Computed values

a mean-field microkinetic model on RPBE//rev-vdW-DF2 (worse than guessing on published processes) predicts that thermal ALD of TiSi2 on the Si-terminated (021) surface of C49-phase TiSi2 (axes a < c < b), TiF4 then SiH4 then H2 (doses: 10 Pa for 2 s then 100 Pa for 10 s then 100 Pa for 10 s, with 5 s purges) (remark: this model missed its lab check; some by-products' volatility is assumed; no growth of TiSi2; that may be false, as this functional puts deposition too far uphill) has a net Si deposition per ALD cycle at 400 °C of 0.00 atoms/nm² and a net Ti deposition per ALD cycle at 400 °C of 0.00 atoms/nm². a mean-field microkinetic model on optB88-vdW//rev-vdW-DF2 (worse than guessing on published processes) gives thermal ALD, film: Ti5Si3, starting surface: Ti5Si3(0001), mixed Si/Ti termination, pulse sequence: TiI4, SiCl4, H2 (doses: 10 Pa for 2 s then 100 Pa for 10 s then 100 Pa for 10 s, with 5 s purges) (remark: this model missed its lab check; some by-products' volatility is assumed; no growth of Ti5Si3, with solid TiCl3 favoured; that may be false, as this functional puts deposition too far uphill) a net Si deposition per ALD cycle at 100 °C of 0.00 atoms/nm², a net Ti deposition per ALD cycle at 100 °C of 0.00 atoms/nm², a net Si deposition per ALD cycle at 200 °C of -0.067 atoms/nm² and a net Ti deposition per ALD cycle at 200 °C of -0.11 atoms/nm².